When a C atom (in C10H18HfNO; bonded to 3 H and N; one of 2 alike) of the adsorbed product of the step O-Hf(C5H5)(NMe2)2* + iPrOH → O-Hf(C5H5)(NMe2)(OiPr)* + HNMe2 (earlier: HfCp(NMe2)3 binds at O-H and loses NMe2 as HNMe2) on α-cristobalite SiO2(101) with 4.9 single silanols per nm² (coverage 0.61 per nm²) is calculated with r²SCAN ΔSCF on r²SCAN+rVV10 geometries (remark: its lab check passed, but had no case like this; the product may have lower forms), the core-level C 1s binding energy (from the vacuum level of the adsorbate-free surface, calibrated to one measured line) is 290.87 eV.